{"compound": "MnPb4", "space_group": "Fmmm, no. 69", "method": "WC", "remark": "not the ground state; doubtful: it includes the strain energy of another functional's geometry", "E_f [eV per atom]": 0.3}